Calculated properties

- Ni(CH3CH(CH2)NCHCHNCH(CH3)CH3)* on Al-terminated NiAl(100): rev-vdW-DF2 minimum bond length from adsorbed-species nickel to surface aluminum 2.35 Å, shortest adsorbate-surface Ni-Ni bond length 2.77 Å, minimum bond length from adsorbed-species carbon to surface aluminum 2.03 Å, minimum bond length from adsorbed-species nitrogen to surface aluminum 1.96 Å, d_max(C-C) within the adsorbate 1.53 Å, Ni–N bond length in the adsorbate 2.03 Å